organosilicate glass (SiCOH) with one methyl group to each Si (modelled as Si22C22O33H66), reaction Si-CH3 + H2 → Si-H + CH4 of one molecule with one Si-CH3 bond, at one 1.85 Å bond picked for a low product, with the attacked Si bonded to 3 O and 1 C, and the leaving C to 3 H and 1 Si at angles of 110°, 110° and 113° to the bond | PBE0-D3(BJ) on r2SCAN+rVV10 geometries (remark: barely checked against measurements; the glass is a bond-switching model; other bonds change too; probably about 0.2 eV too low, to judge by coupled cluster on molecules) | barrier height ΔE‡ relative to the infinitely separated molecule and glass 3.10 eV | Ea (from the molecule's lowest state next to the bond) 3.07 eV
O-enriched TiN(001)/monoclinic HfO₂(010)/TiN(001) heterostructure (O excess of 3.7 nm⁻²), Hf atom (bonded to 6 O at 2.06 to 2.19 Å; 2.6 Å from the defect's centre; 2.9 Å into the monoclinic HfO2(010) from the electrode's outer plane) at interstitial H (2.2 Å into the monoclinic HfO2(010) from the electrode's outer plane) in a stack | r²SCAN (remark: one small model of the interface) | ground-state atoms-in-molecules (AIM) charge on Hf 2.73 e | core-hole-induced increase in on-site electron occupation for bands within about 1 eV of EF 0.36
gaseous CBr3I, name: tribromoiodomethane | CCSD(T)//ωB97X-D3(BJ) | VIE 9.62 eV
substrate-free Hf₀.₅Zr₀.₅O₂ film 3 cation layers thick, cut parallel to the (1̄11) plane of the monoclinic P21/c crystal, alternately stacked hafnium and zirconium planes, uncoated | one-shot HSE06 on r2SCAN+rVV10 orbitals and geometries (remark: not checked against measurements) | specific surface energy (mean of both faces) 1.1 J m-2 | energy with respect to the bulk monoclinic (P21/c) phase 496.8 meV per cation
diamond-cubic Ge (space group Fd-3m), interstitial Ge, at the measured lattice, charge +1, spin 1/2, about Cs symmetry, nucleus: Ge with 4 Ge at 2.41 to 2.55 Å, part of the defect and with the most spin | PBEsol on HSE06 geometries (remark: this charge is never the stable one; the isotropic part lacks core polarization) | isotropic ⁷³Ge hyperfine constant -48.3 MHz | ⁷³Ge anisotropic hf coupling A_aniso (A∥ = A_iso + 2A_aniso) -14.6 MHz
Ir substituting for Hf in amorphous Hf₄₁Si₁₁N₄₈, site average | r²SCAN (remark: not checked against measurements; a learned potential made the glass) | ΔE_sub, reference: bulk Ir, bulk Hf 2.66 eV
W(110) without adsorbates, one impact of a neutral 25 eV Ar atom, normal incidence, impact parameters 1.57 and 1.69 Å to two top-layer W atoms, slab at 0 K, depth measured from the topmost host atom, positive inward | r2SCAN molecular dynamics (remark: one trajectory, not a mean) | kinetic energy (KE) of the bombarding particle after 35 fs 5.87 eV | kinetic energy (KE) of the bombarding particle after 61.9 fs 2.30 eV | kinetic energy (KE) of the bombarding particle after 78.2 fs 4.50 eV | kinetic energy (KE) of the bombarding particle after 91.7 fs 5.12 eV | kinetic energy (KE) of the bombarding particle after 117.5 fs 5.26 eV | kinetic energy (KE) of the bombarding particle after 130.5 fs 5.23 eV
gaseous Bi(iBu)3 | PBE0-D3(BJ) | dipole moment 0.28 D | ε_HOMO -6.18 eV | calculated HOMO–LUMO gap 5.96 eV | zero-point vibrational correction 955.4 kJ/mol | standard molar entropy at 298 K 599 J/(mol K) | harmonic frequency of the strongest IR band 3116 cm⁻¹
Cl-covered Si(001)-2×1, reaction SiH4(g) + Cl* → H* + SiH3Cl(g) (exchange with a surface group; the two bonds swap partners) at a surface Ge atom next to Si, 2.36 nm² cell | r2SCAN+rVV10 (remark: other bonds change too) | ZPE correction to the activation barrier, relative to the adsorbed state 0.00 eV | zero-point vibrational contribution to the energy of the activated complex, relative to the separated reactants 0.03 eV | ZPE correction to the reaction energy, separated reactants → separated products 0.03 eV
Cu substituting for Ta in amorphous Ru₅₀Ta₅₀, site average | r²SCAN (remark: not checked against measurements; a learned potential made the glass; only 2 sites gave a value) | ΔE_sub, reference: bulk Cu, bulk Ta 0.97 eV
gaseous TiH2Cl, name: chlorodihydridotitanium | binary-encounter-Bethe (BEB) theory on Hartree-Fock orbitals with an ωB97M-V threshold (remark: not checked against measurements; Hartree-Fock's electronic state may differ from DFT's) | total electron-impact ionization cross section Q_ion(70 eV) 7.98 Å² | total electron-impact ionization cross section Q_ion(100 eV) 7.61 Å² | total electron-impact ionization cross section Q_ion(200 eV) 5.92 Å² | total electron-impact ionization cross section Q_ion(500 eV) 3.44 Å² | total electron-impact ionization cross section Q_ion(1000 eV) 2.08 Å²
the reaction SiH2N(CH3)2* → SiHN(CH3)2* + H* on Si-terminated C54-TiSi2(111) | harmonic transition-state theory on rev-vdW-DF2 (remark: this method missed its lab check on barriers) | log₁₀ of the forward rate constant kf (s⁻¹) at 200 °C 6.4 | log₁₀ of the forward rate constant kf (s⁻¹) at 300 °C 7.6 | log₁₀ of the forward rate constant kf (s⁻¹) at 400 °C 8.4 | log10 of the site-normalized backward rate constant in s⁻¹ at unit coverages, 300 °C 7.7
Ru(0001) with 4.0×10¹⁴ Br/cm² on its terrace, etch step *RuBr + *Br → RuBr2(g) (the Ru is an adatom, and takes Br from the terrace), 1.01 nm² slab cell | r2SCAN+rVV10 (remark: not checked against measurements; a higher saddle may lie on the way) | kinetic barrier 0.48 eV | reverse barrier height referenced to the adsorbed products 0.41 eV
Si–O bond cleavage in Si(OSiH₃)₃-OH (a cluster model of SiO₂) by HF in aqueous solution, 3 added explicit waters, c(etchant) = 1 mol/L, along the associative path | ωB97M-V/C-PCM//B3LYP-D4 (remark: this method missed its lab check) | free energy of the product complex with respect to the isolated reactants at 25 °C 13.8 kJ/mol
dissociation of adsorbed CH₂OH into CHOH* and H* on Si-terminated t-MoSi₂(112) (tetragonal) | harmonic transition-state theory on rev-vdW-DF2 (remark: this method missed its lab check on barriers; the barrier may be too low, as DFT didn't follow the whole path) | log₁₀ of the forward rate constant kf (s⁻¹) at 200 °C -1.2 | log₁₀ of the forward rate constant kf (s⁻¹) at 300 °C 1.2 | log₁₀ of the forward rate constant kf (s⁻¹) at 400 °C 2.9
dissociative electron capture by gaseous TiClBr₃ to give TiBr₃ + Cl⁻ | PBE0-D3(BJ)//ωB97X-D3(BJ) (remark: not checked against measurements) | thermochemical threshold Eth(0 K) 0.28 eV